Simulation summary

When a (100) slab of tetragonal V<sub>4</sub>Ru<sub>4</sub>Ir<sub>5</sub> (I4/m) (film thickness 14.5 Å) is calculated with PBEsol, the work function φ is 4.66 eV.
When a (111) slab of cubic Mg<sub>3</sub>Ga (Pm-3m) (film thickness 5.0 Å) is calculated with LDA, the work function φ is 4.10 eV.
When orthorhombic V<sub>3</sub>B<sub>2</sub> (Cmcm) is calculated with MACE-MPA-0 (machine-learned potential) (remark: doubtful: it relaxed to a cell whose proportions differ from the given one's by over 8%), the elastic Debye temperature θ<sub>D</sub> is 630.4 K.
We ran r2SCAN on the (11-20) surface of Pb4SnSeTe4 (R-3m) (4.5 Å film) and found that its electron affinity is 3.45 eV.
We ran BEEF-vdW on a (010) slab of orthorhombic ScSbTe<sub>3</sub> (Pnma) (film thickness 6.3 Å) and found that its calculated minimum direct band gap is 0.484 eV.
We ran HSE06 on a (10-10) slab of trigonal WTiC<sub>2</sub> (P31m) (film thickness 14.8 Å) and found that its work function φ is 5.04 eV.
We ran PBEsol on a (100) slab of orthorhombic InMnF<sub>3</sub> (Ama2) (film thickness 8.1 Å) (remark: not the ground state) and found that its electron affinity is 3.06 eV.
When a (101) slab of tetragonal Ni<sub>3</sub>InAl<sub>2</sub> (P4/mmm) (film thickness 11.1 Å) is calculated with r2SCAN+rVV10, the electronic DOS in a window of about ±0.2 eV centered on the Fermi energy is 0.486 states/eV per atom.
When Ti2NbP (Cmcm) is calculated with MACE-MPA-0 (machine-learned potential), the bulk modulus K is 173 GPa.
When a substitutional mercury impurity at the indium site in pyrochlore-type In<sub>2</sub>Si<sub>2</sub>O<sub>7</sub> (1 in every 8 substituted) is calculated with PBEsol+D3(BJ), the cell spin magnetic moment is 0.994 μB and the largest on-site spin moment is 0.114 μB.
When a substitutional vanadium impurity at the chromium site (site 3 of 3) in rhombohedral MoCr<sub>7</sub> (R-3m) (1 in every 28 substituted) is calculated with r2SCAN (remark: doubtful: the reference from which the result counts may be unsound), the energy of substitution is -0.70 eV.
We ran PBEsol+SOC on the (100) surface of GdAlO3 perovskite (Pnma) (5.3 Å film) and found that its total magnetic moment per atom is 1.39 μB per atom.
When a (010) slab of monoclinic CoPTe (P2<sub>1</sub>/c) (film thickness 8.7 Å) is calculated with PBEsol, the surface energy is 1.18 J/m².
When monoclinic Tl<sub>2</sub>SnF<sub>2</sub>BrCl<sub>3</sub> (C2) is calculated with r2SCAN+rVV10, the D<sub>calc</sub> is 5.553 g/cm³, the mean nearest-neighbour distance is 2.414 Å, the length of lattice vector a is 9.022 Å, the lattice constant b is 9.830 Å, the lattice parameter c is 6.744 Å and the ∠(a, c) of the conventional cell is 131.3 deg.
When a substitutional indium impurity at the hafnium site in cubic Gd<sub>2</sub>Hf<sub>2</sub>O<sub>7</sub> (Fd-3m) (1 in every 8 substituted) is calculated with PBEsol, the cell spin magnetic moment is 55 μB and the largest on-site spin moment is 6.852 μB.
We ran r2SCAN+D3(BJ) on a sheet of monoclinic Zr<sub>2</sub>Sn<sub>3</sub>Se<sub>10</sub> (C2/m) (2-layer-thick film) and found that its cleaving energy is 0.34 J/m².
When Ag2SiTe3 (Imm2) is calculated with r2SCAN, the heat of formation is -0.08 eV atom⁻¹.
We ran rSCAN on orthorhombic TiSe<sub>5</sub> (Cmcm) (remark: doubtful: it includes the strain energy of another functional's geometry) and found that its heat of formation is -0.64 eV atom⁻¹.
We ran SevenNet-l3i5 (machine-learned potential) on Sc3NiAl5 (P-62m) and found that its atomic volume is 17.7 Å3/atom.
When a substitutional silver impurity at the tungsten site in orthorhombic WP<sub>2</sub> (Cmc2<sub>1</sub>) (12.5% Ag-doped) is calculated with r2SCAN, the electronic DOS in a window of about ±0.4 eV centered on the Fermi energy is 0.251 states/eV per atom.
When a neutral gallium-on-chromium antisite defect in hexagonal TaCrGaC (P-6m2) (32 atoms per supercell) is calculated with PBEsol, the electronic DOS in a window of about ±0.4 eV centered on the Fermi energy is 0.567 states/eV per atom, the spin polarization ratio near the Fermi energy is 3.42 % and the largest on-site spin moment is 0.248 μB.
We ran HSE06 on a substitutional indium impurity at the gallium site (site 1 of 4) in monoclinic Ga<sub>6</sub>P<sub>5</sub>Sb (Cm) (1 in every 18 substituted) and found that its energy of substitution is 0.32 eV.
When cubic W<sub>3</sub>Ir (Pm-3n) is calculated with LAK, the electronic DOS in a window of about ±0.4 eV centered on the Fermi energy is 0.865 states/eV per atom.
When Hf2Ti3MoSi4 (Pm) is calculated with r2SCAN, the atomic volume is 15.9 Å3/atom.